With BEEF-vdW, we obtain for CoCu2Br4 [I-42m] a formation energy from the elements of -0.5 eV per atom.

With DFT-HSE06, we obtain for GaV [Cmcm] (biaxially strained by +0.75% in the (001) plane) a lowest Γ-point phonon frequency excluding acoustic modes (imaginary reported as negative) of -98.14 1/cm.

With DFT (LDA), we obtain for SnGeS4 [Pc] (remark: doubtful: it includes the strain energy of another functional's geometry) a formation energy referenced to the Pna21 phases of SnS2 and GeS2 of -5.065 meV atom⁻¹.

With DFT-r2SCAN, we obtain for β-MoSi2 [P6222] (-1.2% biaxial strain in the (10-10) plane) (remark: doubtful: the gap is so narrow that the bands may be crossed or inverted) a calculated Eg (direct) of 0.619 eV.

With r2SCAN+rVV10, we obtain for Cd3PbSe4 [Cm] a calculated Eg (direct) of 1.858 eV.

With OFR2, we obtain for CaPb2WO6 [C2/m] an average electron effective mass of 0.81 m0.

With PBEsol+U, we obtain for KZn2BO3Br2 [R32] an average electron effective mass of 0.43 m0.

Calculations on WNbVC3 [I4mm] (+1.5% axial strain in the [100] direction) with PET-MAD-S 1.6 (machine-learned potential) yield a lowest Γ-point phonon frequency excluding acoustic modes (imaginary reported as negative) of 56.61 1/cm.